Computed values

Q: What does DFT (PBEsol) give for intermetallic Sc3Rh2Ga9 in Immm?
A: The ρel-ph (T = 300 K, lowest-resistivity direction) is 31.29 μΩ-cm, the resistivity anisotropy ρ_max/ρ_min is 1.89, the ρph(77 K) from Ziman's resistivity formula is 6.68 μΩ-cm, the phonon-limited (1/ρ)(dρ/dT) at room temperature is 0.361 % per K, the Drude relaxation time at room temperature is 12.7 fs and the ħω_p (PBEsol) is 3.00 eV.

Q: What does DFT (PBEsol) give for ThCr2Si2-type SmNi2As2?
A: The ρel-ph (T = 300 K, lowest-resistivity direction) is 20.08 μΩ-cm, the resistivity anisotropy ρ_max/ρ_min is 1.74, the ρph(77 K) from Ziman's resistivity formula is 5.83 μΩ-cm, the phonon-limited (1/ρ)(dρ/dT) at room temperature is 0.347 % per K, the Drude relaxation time at room temperature is 8.8 fs and the ħω_p (PBEsol) is 4.45 eV.

Task: estimate the DFT (PBEsol) result for La2Rh2Ge in C2/c.
Answer: ρel-ph (T = 300 K, lowest-resistivity direction) 108.44 μΩ-cm, resistivity anisotropy ρ_max/ρ_min 1.65, ρph(77 K) from Ziman's resistivity formula 30.43 μΩ-cm, phonon-limited (1/ρ)(dρ/dT) at room temperature 0.343 % per K, Drude relaxation time at room temperature 4.8 fs and ħω_p (PBEsol) 2.69 eV

Q: What does DFT (PBEsol) give for LiEr6S8 (lithium erbium sulfide) in Fm-3m?
A: The ρel-ph (T = 300 K, lowest-resistivity direction) is 19.96 μΩ-cm, the resistivity anisotropy ρ_max/ρ_min is 1.00, the ρph(77 K) from Ziman's resistivity formula is 3.14 μΩ-cm, the phonon-limited (1/ρ)(dρ/dT) at room temperature is 0.368 % per K, the Drude relaxation time at room temperature is 12.9 fs and the ħω_p (PBEsol) is 4.36 eV.

Q: What does r2SCAN meta-GGA give for ordered Hf0.5Zr0.5C in P4/mmm?
A: The ρel-ph (T = 300 K, lowest-resistivity direction) is 15.78 μΩ-cm.

Task: estimate the DFT (PBEsol) result for V6GaC4 (vanadium gallium carbide) in Cmcm.
Answer: ρel-ph (T = 300 K, lowest-resistivity direction) 40.73 μΩ-cm, resistivity anisotropy ρ_max/ρ_min 1.56, ρph(77 K) from Ziman's resistivity formula 3.49 μΩ-cm, phonon-limited (1/ρ)(dρ/dT) at room temperature 0.444 % per K, Drude relaxation time at room temperature 14.2 fs and ħω_p (PBEsol) 2.72 eV

Q: What does DFT (PBEsol) give for ScNi2Si3 (scandium nickel silicide) in I4/mmm?
A: The ρel-ph (T = 300 K, lowest-resistivity direction) is 18.92 μΩ-cm, the resistivity anisotropy ρ_max/ρ_min is 3.45, the ρph(77 K) from Ziman's resistivity formula is 2.76 μΩ-cm, the phonon-limited (1/ρ)(dρ/dT) at room temperature is 0.391 % per K, the Drude relaxation time at room temperature is 12.2 fs and the ħω_p (PBEsol) is 4.03 eV.

Task: estimate the DFT (PBEsol) result for Y2BC2 in I4/mmm.
Answer: ρel-ph (T = 300 K, lowest-resistivity direction) 15.22 μΩ-cm, resistivity anisotropy ρ_max/ρ_min 3.78, ρph(77 K) from Ziman's resistivity formula 2.80 μΩ-cm, phonon-limited (1/ρ)(dρ/dT) at room temperature 0.441 % per K, Drude relaxation time at room temperature 9.9 fs and ħω_p (PBEsol) 4.07 eV